Computed values

crystal  system  theory  remark  result
wurtzite CdS  phosphorus replacing sulfur (P_{S}), μ_i = μ_i(pure element) for every species  HSE06 hybrid DFT  not checked against measurements  formation energy (E_F = E_g/2) 2.49 eV; lowest-formation-energy charge state at midgap -1 e; ΔE_f(q = +3) with the Fermi energy at the VBM 1.24 eV; ΔE_f(q = +1) with the Fermi energy at the VBM 2.17 eV; ΔE_f(q = 0) with the Fermi energy at the VBM 2.79 eV; ΔE_f(q = -1) with the Fermi energy at the VBM 3.60 eV
dipolar dissociation (DD) of an isolated SiF2(NiPr2) molecule by electron impact to give SiF2⁻ and isomerized NiPr2⁺  -  PBE0-D3(BJ)//ωB97X-D3(BJ)  not checked against measurements  thermochemical threshold at 0 K 6.78 eV
a-InGaZnO (In:Ga:Zn = 1:2:1)  O atom (bonded to 1 In, 2 Ga and 1 Zn; 3.79 Å from the defect) at interstitial H (charge -1; as a hydroxyl; nearest metals Zn at 2.5 Å, Zn at 2.5 Å, Zn at 2.5 Å, Ga at 3.2 Å and Ga at 3.2 Å)  LAK on r2SCAN geometries  such values missed their lab check; a learned potential made the glass; metals trap two of the electrons, and in HSE06 such forms are almost never as stable as charge +1; includes a lasting rearrangement of the glass  ¹⁷O quadrupole coupling constant (C_Q) 1.98 MHz
cluster of 5 Sn atoms on the bare MgO(100) surface  most stable structure located, not reacted with the substrate  r2SCAN+rVV10  this method missed its lab check  per-atom dissociation energy of the supported cluster into isolated adatoms 1.26 eV; dissociation energy for loss of one atom as an isolated adatom 1.32 eV; binding energy per atom relative to free atoms (positive = bound) 2.77 eV; ΔE of fission into supported clusters of size 3 and 2 1.79 eV
single adsorbed Cu atom on Cu(111) surface-alloyed with Sb to 25% of the top layer  -  transition-state theory on r2SCAN+rVV10  not checked against measurements; the added element's arrangement is assumed  adatom hop rate per path along the easy diffusion direction at 25 °C 7.2e+07 s⁻¹; adatom hop rate per path along the easy diffusion direction at 100 °C 5.6e+08 s⁻¹; adatom hop rate per path along the easy diffusion direction at 250 °C 5.8e+09 s⁻¹; adatom hop rate per path along the easy diffusion direction at 400 °C 2.1e+10 s⁻¹
columnar-ordered In-substituted wurtzite AlN (In on 25% of cation sites, filled columns parallel to the c axis)  Al36In12N48 supercell, cell shape and volume relaxed to zero stress  r2SCAN+rVV10  -  mean net Bader charge of Al 2.49 e; mean net Bader charge of In 1.56 e; mean net Bader charge of N -2.26 e
clean Ir(111) surface  surface Ir atom (bonded to 9 Ir, and to N of the adsorbate; 0.1 Å above the adsorbate-free surface's top heavy atom; one of 2 alike) beside intact adsorbed SiMe2(NMe2)2, areal coverage of 0.98 per square nanometer  r2SCAN on r2SCAN+rVV10 geometries  -  Bader charge on Ir in the ground state 0.07 e; Bader atomic charge q(Ir) in the core-hole final state, hole charge counted -0.09 e
gaseous dicobalt hexacarbonyl tert-butylacetylene (CCTBA)  C atom (bonded to H, C and 2 Co), isolated gas-phase molecule  r2SCAN ΔSCF on r2SCAN+rVV10 geometries  -  C 1s ionization potential (IP, relative to vacuum, aligned to one experimental line) 290.19 eV; C 1s chemical shift referenced to the carbon atom bonded to 4 H in the free CH4 molecule -0.65 eV; C 1s BE shift, initial-state part (reference: C bonded to 4 H in gas-phase CH4) 1.79 eV; final-state contribution to the C 1s core-level shift relative to C bonded to 4 H in gas-phase CH4 -2.44 eV
adsorbed SiCl3OC(CH3)(CHC(CH3)(O)) on CoSi2(110) with Co/Si termination  -  optB88-vdW//rev-vdW-DF2  the same calculation in rev-vdW-DF2 missed its lab check; a lower, chelated state may have been missed  chemisorption or physisorption energy (negative if bound) -1.92 eV; E_form relative to CH4, H2O, SiH4, HCl and H2 gases 0.36 eV
anatase TiO2 co-doped with 1 La and 1 Sb on Ti sites per 8 formula units  lowest-energy configuration found, relaxed to zero stress, space group P1, parent anatase axes with a ≤ b, single domain at 0 K and constant strain  DFT-LDA  the same calculation in r2SCAN+rVV10 missed its lab check; the cell is polar, so this may be a frozen ferroelectric's response  average static dielectric constant 39.7; static relative permittivity along the a axis 29.4; static ε_r along b 69.7; total (ionic + electronic) dielectric constant in the c direction 19.9
gaseous CoH(CO)  name: carbonylhydridocobalt  ωB97M-V//ωB97X-D3(BJ)  not checked against measurements; the double hybrid and the other functionals disagree; spin-contaminated  adiabatic electron affinity (EA_a) 1.00 eV; anion VDE 1.25 eV
m-HfO2  arsenic replacing oxygen (As_{O}), charge 0, spin 1/2, on the O site with 3 Hf at a mean 2.08 Å, about C1 symmetry, nucleus: O with 3 Hf at 2.02 to 2.27 Å, 2.64 Å from the atom with the most spin  PBEsol on HSE06 geometries  this charge is never the stable one  isotropic hyperfine interaction with the oxygen-17 nucleus -15.0 MHz; ¹⁷O axial hyperfine parameter b with A∥ = a + 2b -11.3 MHz; e²qQ/h for ¹⁷O 0.42 MHz; net spin within the atom's Voronoi cell 0.076 electrons